First-principles data

At the r2SCAN ΔSCF on r2SCAN+rVV10 geometries level, a C atom (bonded to H and 2 C, and to Al of the surface) of intact adsorbed MgCp2 on a-Al2O3 with OH coverage of 7.2 nm⁻² (coverage = 0.90/nm2) (remark: not checked against measurements; one small patch, and a learned potential made the glass; the surface is metastable, as it has a lower form; partly dissociated, with a bond stretched by over 18%; a bond of the surface opens) shows a ΔBE(C 1s) vs. C bonded to H, 2 C and Mg in MgCp2(g) of -1.62 eV, an initial-state part of the C 1s shift (relative to C bonded to H, 2 C and Mg in gaseous MgCp2) of -0.81 eV and a final-state (screening) part of the C 1s shift (relative to C bonded to H, 2 C and Mg in gaseous MgCp2) of -0.81 eV.
According to HSE06 ΔSCF on r2SCAN geometries, the carbon–vacancy complex (C_Si–V_N) in beta-Si3N4 (charge +1, on the N site with 3 Si at 1.73 Å, atom: C with 3 N at 1.38 to 1.40 Å, part of the defect) (remark: such values missed their lab check) has a C 1s BE shift referenced to the carbon-on-silicon defect with charge 0 of 0.19 eV.
At the PBEsol ΔSCF on r2SCAN+rVV10 geometries level, a C atom (in C5H13AlO; bonded to 3 H and C; one of 2 alike) of reacted AlMe2(OiPr) (inserted into a surface Si-O bond) on dehydrated amorphous SiO2 surface exposing strained silicon atoms and bearing 1.4 free OH groups per square nanometer (coverage = 0.69/nm2) (remark: not checked against measurements; one small patch, and a learned potential made the glass; the surface is metastable, as it has a lower form; other products may be lower) shows a C 1s binding energy shift relative to C bonded to 3 H and C in gas-phase AlMe2(OiPr) of 0.80 eV.
According to HSE06 ΔSCF on r2SCAN+rVV10 geometries, a C atom (bonded to H, O and 2 C) of intact adsorbed iPrOH on bare a-InGaZnO4 surface (coverage = 0.86/nm2) (remark: not checked against measurements; one small patch, and a learned potential made the glass) has a core-level C 1s binding-energy shift (relative to C bonded to H, O and 2 C in gaseous iPrOH) of 0.43 eV.
At the r2SCAN ΔSCF on r2SCAN+rVV10 geometries level, a C atom (bonded to 3 H and C) of intact adsorbed MeCHO on hydroxylated monoclinic HfO2(-111), with 2.3 terminal OH and 2.3 bridging OH per nm² (coverage 0.76 per nm²) (remark: not checked against measurements; a bond of the surface opens) shows a core-level C 1s binding-energy shift (relative to C bonded to 3 H and C in gaseous MeCHO) of -1.88 eV, an initial-state part of the C 1s shift (relative to C bonded to 3 H and C in gaseous MeCHO) of -0.38 eV and a final-state (screening) part of the C 1s shift (relative to C bonded to 3 H and C in gaseous MeCHO) of -1.50 eV.
At the r2SCAN ΔSCF on r2SCAN+rVV10 geometries level, a C atom (in C5H5Co; bonded to H, 2 C and Co; one of 5 alike) of the adsorbed product of the step Co(C5H5)(CO)* → Co(C5H5)* + CO* (earlier: CoCp(CO)2 dissociates at its bond to CO) on clean (0001) surface of ruthenium (coverage = 0.99/nm2) (remark: not checked against measurements; not fully relaxed in its magnetic state; may be in another magnetic state; the product may have lower forms) shows a core-level C 1s binding-energy shift (relative to C bonded to H, 2 C and Co in gaseous CoCp(CO)2, after adding the adsorbate-free surface's work function) of -1.64 eV, an initial-state part of the C 1s shift (relative to C bonded to H, 2 C and Co in gaseous CoCp(CO)2, after adding the adsorbate-free surface's work function) of 0.68 eV and a final-state (screening) part of the C 1s shift (relative to C bonded to H, 2 C and Co in gaseous CoCp(CO)2, after adding the adsorbate-free surface's work function) of -2.32 eV.
At the PBEsol ΔSCF on r2SCAN+rVV10 geometries level, a C atom (in C6H18N3Zr; bonded to 3 H and N; one of 6 alike) of the adsorbed product of the step O-H* + Zr(NMe2)4 → O-Zr(NMe2)3* + HNMe2 on hydroxylated w-ZnO(0001) with a bridging OH coverage of 5.6 nm⁻² (coverage = 0.92/nm2) (remark: not checked against measurements; the slab has an unscreened polarization field; the product may have lower forms) shows a C 1s CLS (reference: C coordinated to 3 H and 1 N in a free Zr(NMe2)4 molecule) of -2.35 eV.
At the HSE06 ΔSCF on r2SCAN geometries level, N on C's site next to Si on C's site in C (space group Fd-3m) (charge -1, atom: C with 3 C at 1.52 to 1.53 Å and 1 Si at 1.81 Å, 1.8 Å from the defect) (remark: such values missed their lab check) shows a C 1s core-level shift relative to the perfect crystal of -2.27 eV.